Simulation summary

With r²SCAN, we obtain for the 189Os Mössbauer spectrum of OsMnRaO6 (C2, monoclinic) an Os IS (vs. 189Ir source) of -0.97 mm/s.
With r2SCAN+rVV10, we obtain for CsRbPb2Bi2 (Imm2) a theoretical energy band gap of 0.3 eV.
With r²SCAN, we obtain for Rh3Mg2Sb (Cmmm, orthorhombic) a Rh 4d partial density of states at the Fermi level per eV per Rh atom of 0.56, a Sb 5s partial density of states at the Fermi level per eV per Sb atom of 0.029 and a Sb 5p partial density of states at the Fermi level per eV per Sb atom of 0.35.
Calculations on Ga5Ni3Y2 (Ibam, orthorhombic) with r²SCAN yield a number of electrons in occupied 4p states per Ga atom of 2.3 and a gallium 4p band centre (filled states only, Fermi level at zero) of -3.21 eV.
With r²SCAN, we obtain for Ta7B4C4 (Immm, orthorhombic) a Ta 5d partial density of states at the Fermi level per eV per Ta atom of 0.29, a B 2p partial density of states at the Fermi level per eV per B atom of 0.057 and a C 2p partial density of states at the Fermi level per eV per C atom of 0.060.
With r2SCAN+rVV10, we obtain for C5H5O3N (P-1, triclinic) a ΔE(VB1–VB2) of 0.03 eV.
Calculations on ordered Ba0.75Sr0.25Pt2 (R3m, rhombohedral) with r²SCAN yield a Ba 5d partial density of states at the Fermi level per eV per Ba atom of 0.30, a Sr 4d partial density of states at the Fermi level per eV per Sr atom of 0.19 and a Pt 5d partial density of states at the Fermi level per eV per Pt atom of 0.46.
With r²SCAN, we obtain for AlRh4Si3 (R3, rhombohedral) a ΔH_f of -0.9 eV/atom.
With r²SCAN, we obtain for MgCs2H4 (Pnma, orthorhombic) a mean net atomic charge of Cs from Bader analysis of 0.80 e, a mean net atomic charge of Mg from Bader analysis of 1.60 e and a mean net atomic charge of H from Bader analysis of -0.80 e.
With r²SCAN, we obtain for Cr2Se3S (P3m1) a Weiss temperature θ_W of -950 K.
Calculations on Nb4GeC2Sb (P-6m2, hexagonal) with r²SCAN yield a Bader volume averaged over Nb sites of 13.2 Å^3, a Bader volume averaged over Ge sites of 20.2 Å^3, a Bader volume averaged over C sites of 11.9 Å^3 and a Bader volume averaged over Sb sites of 24.3 Å^3.
With r²SCAN, we obtain for SmCo2Al8 (Pbam) a Bader volume averaged over Sm sites of 19.3 Å^3, a Bader volume averaged over Co sites of 30.7 Å^3 and a Bader volume averaged over Al sites of 11.7 Å^3.
With r2SCAN+rVV10, we obtain for La6As3SeS2 (C2/m, monoclinic) a number of electrons in occupied 5d states per La atom of 2.0, a number of electrons in occupied 4f states per La atom of 0.2, a lanthanum 4f band centre (filled states only, Fermi level at zero) of -2.37 eV, a number of electrons in occupied 4s states per As atom of 1.4, an arsenic 4s band centre (filled states only, Fermi level at zero) of -10.53 eV and a number of electrons in occupied 4p states per As atom of 3.7.
With r2SCAN+rVV10, we obtain for PdK2I4 (I4/mmm, tetragonal) a Bader volume averaged over K sites of 22.5 Å^3, a Bader volume averaged over Pd sites of 25.5 Å^3 and a Bader volume averaged over I sites of 49.7 Å^3.
With r2SCAN+U, we obtain for MoLiP2O7 (P21, monoclinic) a stiffness coefficient c11 of 114 GPa, a stiffness coefficient c12 of 50.3 GPa, a stiffness coefficient c13 of 53.4 GPa, a stiffness coefficient c22 of 120 GPa, a stiffness coefficient c23 of 59.3 GPa and a stiffness coefficient c33 of 120 GPa.
With r²SCAN, we obtain for MgScY2N (P4/mmm, tetragonal) a bulk modulus B of 81 GPa.